1. rutile-based superlattice of TiO2 and ZrO2 layered parallel to the (110) plane, alternating blocks of 2 and 2 cation planes, no applied stress, P-1, directions indexed on the ideal rutile cell, taking a ≤ b: DFT-LDA (remark: the same calculation in PBEsol on the r2SCAN+rVV10 structure missed its lab check) optical relative permittivity parallel to a 5.60, high-frequency dielectric constant along b 5.58, optical-frequency dielectric constant for E ∥ c 6.48
2. rutile TiO2 with 1 Ti replaced by Sc and 1 by Ta in a supercell of 16 formula units, lowest arrangement found, stress-free, space group Fmm2, the ideal rutile cell's axes a ≤ b: DFT-LDA (remark: the same calculation in PBEsol on the r2SCAN+rVV10 structure missed its lab check) optical relative permittivity parallel to a 7.11, high-frequency dielectric constant along b 7.11, optical-frequency dielectric constant for E ∥ c 8.38
3. rutile TiO2 supercell (8 formula units) containing 1 oxygen vacancy and 2 Al substituting for Ti, lowest arrangement found, (101) film at 0% biaxial strain, space group Cm, the ideal rutile cell's axes: DFT-LDA (remark: the same calculation in PBEsol on the r2SCAN+rVV10 structure missed its lab check) optical relative permittivity parallel to a 5.63, high-frequency dielectric constant along b 5.63, optical-frequency dielectric constant for E ∥ c 6.55
4. Ruddlesden-Popper Ba2HfO4, stress-free, space group I4/mmm, the ideal Ruddlesden-Popper cell's axes a ≤ b: PBEsol on r2SCAN+rVV10 geometries (remark: this method missed its lab check) optical relative permittivity parallel to a 4.40, high-frequency dielectric constant along b 4.40, optical-frequency dielectric constant for E ∥ c 4.52
5. rutile-based superlattice of TiO2 and SiO2 layered parallel to the (110) plane, 1 and 3 cation planes in turn, stress-free, space group Pmc21, the ideal rutile cell's axes a ≤ b: DFT-LDA (remark: the same calculation in PBEsol on the r2SCAN+rVV10 structure missed its lab check) optical relative permittivity parallel to a 4.33, high-frequency dielectric constant along b 4.33, optical-frequency dielectric constant for E ∥ c 4.88
6. rutile TiO2 supercell (8 formula units) containing 1 oxygen vacancy and 2 Al substituting for Ti, epitaxial (101) film at 50% of the coherent strain on IrO2, lowest in energy of the configurations tested, P1, referred to ideal rutile axes: DFT-LDA (remark: the same calculation in PBEsol on the r2SCAN+rVV10 structure missed its lab check) optical relative permittivity parallel to a 5.67, high-frequency dielectric constant along b 5.61, optical-frequency dielectric constant for E ∥ c 6.56
7. perovskite SrTiO3 with 1 Zr for Ti in 4 formula units, (001) film at +1% biaxial strain, space group P1, pseudocubic axes a ≤ b: PBEsol on r2SCAN+rVV10 geometries (remark: this method missed its lab check; for one orientation of the dopants) optical relative permittivity parallel to a 5.47, high-frequency dielectric constant along b 5.47, optical-frequency dielectric constant for E ∥ c 5.53
8. anatase TiO2:In,H (2 In replacing Ti, 2 interstitial H, 8-formula-unit cell), relaxed to zero stress, lowest-energy configuration sampled, SG P1, axes as in ideal anatase, a ≤ b: PBEsol on r2SCAN+rVV10 geometries (remark: this method missed its lab check) optical relative permittivity parallel to a 5.64, high-frequency dielectric constant along b 5.91, optical-frequency dielectric constant for E ∥ c 5.29
9. Al-doped rutile TiO2 with 2 Al replacing Ti and 2 interstitial H per 8 formula units, minimum-energy configuration among those examined, no residual stress, sp. gr. P1, rutile parent-cell axes (a ≤ b): r2SCAN+rVV10 (remark: not checked against measurements; from finite fields, so perhaps 2-3% low) optical relative permittivity parallel to a 4.97, high-frequency dielectric constant along b 5.07, optical-frequency dielectric constant for E ∥ c 5.92
10. rock-salt MgO supercell with 4 of its 16 Mg atoms replaced by Be, (001)-oriented film, +1% biaxial epitaxial strain, one SQS supercell, P1 symmetry, apc ≤ bpc: PBEsol on r2SCAN+rVV10 geometries (remark: this method missed its lab check) optical relative permittivity parallel to a 3.18, high-frequency dielectric constant along b 3.19, optical-frequency dielectric constant for E ∥ c 3.16
11. CaHfO3 (perovskite), (001) epitaxial film at a biaxial misfit strain of -3%, P21/m phase, pseudocubic axes chosen so that a ≤ b: PBEsol on r2SCAN+rVV10 geometries (remark: this method missed its lab check) optical relative permittivity parallel to a 4.48, high-frequency dielectric constant along b 4.38, optical-frequency dielectric constant for E ∥ c 4.52
12. perovskite (SrTiO3)_8 containing 6 substitutional Ba at Sr positions, single SQS, zero stress, space group Cm, pseudocubic a ≤ b ≤ c: DFT (PBEsol) (remark: the same calculation in PBEsol on the r2SCAN+rVV10 structure missed its lab check) optical relative permittivity parallel to a 6.11, high-frequency dielectric constant along b 6.05, optical-frequency dielectric constant for E ∥ c 6.05
13. S-substituted rutile TiO2 (1 S_O per 8-f.u. cell), stress-free, space group Cm, the ideal rutile cell's axes a ≤ b: PBEsol on r2SCAN+rVV10 geometries (remark: this method missed its lab check) optical relative permittivity parallel to a 7.42, high-frequency dielectric constant along b 7.39, optical-frequency dielectric constant for E ∥ c 9.32
14. rock-salt MgO, (111) film at 0% biaxial strain, space group Fm-3m, pseudocubic axes a ≤ b ≤ c: r2SCAN+rVV10 (remark: not checked against measurements; from finite fields, so perhaps 2-3% low) optical relative permittivity parallel to a 2.91, high-frequency dielectric constant along b 2.91, optical-frequency dielectric constant for E ∥ c 2.91
15. rutile TiO2 supercell (16 formula units) containing 1 oxygen vacancy and 2 Sc substituting for Ti, minimum-energy configuration among those examined, no residual stress, sp. gr. P1, rutile parent-cell axes (a ≤ b): DFT-LDA (remark: the same calculation in PBEsol on the r2SCAN+rVV10 structure missed its lab check; the rutile cell can't hold a distortion that may lower it) optical relative permittivity parallel to a 6.56, high-frequency dielectric constant along b 6.55, optical-frequency dielectric constant for E ∥ c 7.62
16. rutile TiO2, (111) film clamped to the lattice of MoO2, space group C2/c, the ideal rutile cell's axes a ≤ b: DFT (PBEsol) (remark: the same calculation in PBEsol on the r2SCAN+rVV10 structure missed its lab check) optical relative permittivity parallel to a 6.38, high-frequency dielectric constant along b 6.38, optical-frequency dielectric constant for E ∥ c 8.19
17. anatase cell of 12 TiO2 units in which barium replaces 1 of the titanium atoms and 1 oxygen atom is missing, relaxed to zero stress, lowest-energy configuration sampled, SG P1, axes as in ideal anatase, a ≤ b: DFT (PBEsol) (remark: the same calculation in PBEsol on the r2SCAN+rVV10 structure missed its lab check; the anatase cell is partly reconstructed) optical relative permittivity parallel to a 5.97, high-frequency dielectric constant along b 6.24, optical-frequency dielectric constant for E ∥ c 5.68
18. Al/Nb-substituted SrTiO3 in the perovskite structure (1 Ti-site Al and 1 Ti-site Nb per 8 f.u.), Pm-symmetry configuration, lowest in energy of those found, stress σ = 0, pseudocubic directions with c ≥ b ≥ a: DFT (PBEsol) (remark: the same calculation in PBEsol on the r2SCAN+rVV10 structure missed its lab check) optical relative permittivity parallel to a 5.78, high-frequency dielectric constant along b 5.78, optical-frequency dielectric constant for E ∥ c 5.92
19. rutile-phase TiO2, (101) film strained 25% of the way to the lattice of RuO2, space group P21/c, the ideal rutile cell's axes: PBEsol on r2SCAN+rVV10 geometries (remark: this method missed its lab check) optical relative permittivity parallel to a 7.45, high-frequency dielectric constant along b 7.40, optical-frequency dielectric constant for E ∥ c 8.83
20. rutile-based superlattice of TiO2 and ZrO2 layered parallel to the (101) plane, 2/1 cation-layer period, stress-free, P21/c symmetry, axes of the parent rutile cell: DFT-LDA (remark: the same calculation in PBEsol on the r2SCAN+rVV10 structure missed its lab check; the rutile cell can't hold a distortion that may lower it) optical relative permittivity parallel to a 6.35, high-frequency dielectric constant along b 6.51, optical-frequency dielectric constant for E ∥ c 7.34
21. CaZrO3 (perovskite), space group 62 (Pnma), zero applied stress, pseudo-cubic basis with c ≥ b ≥ a: r2SCAN+rVV10 (remark: not checked against measurements; from finite fields, so perhaps 2-3% low) optical relative permittivity parallel to a 4.21, high-frequency dielectric constant along b 4.30, optical-frequency dielectric constant for E ∥ c 4.30
22. anatase cell of 12 TiO2 units in which aluminum replaces 2 of the titanium atoms and 1 oxygen atom is missing, one SQS supercell relaxed to zero stress, P1 symmetry, parent anatase axes, a ≤ b: DFT-LDA (remark: the same calculation in PBEsol on the r2SCAN+rVV10 structure missed its lab check) optical relative permittivity parallel to a 5.82, high-frequency dielectric constant along b 5.46, optical-frequency dielectric constant for E ∥ c 5.50
23. perovskite SrTiO3 with 1 Zn for Ti and 2 La for Sr in 4 formula units, lowest arrangement found, stress-free, space group P1, pseudocubic axes a ≤ b ≤ c: DFT (PBEsol) (remark: the same calculation in PBEsol on the r2SCAN+rVV10 structure missed its lab check) optical relative permittivity parallel to a 5.84, high-frequency dielectric constant along b 5.71, optical-frequency dielectric constant for E ∥ c 5.70
24. (111) SrTiO3/SrZrO3 perovskite SL, layers 1 and 1 cation planes thick, unstressed P21/c cell, pseudo-cubic axes ordered a ≤ b ≤ c: DFT-LDA (remark: the same calculation in PBEsol on the r2SCAN+rVV10 structure missed its lab check) optical relative permittivity parallel to a 5.36, high-frequency dielectric constant along b 5.38, optical-frequency dielectric constant for E ∥ c 5.38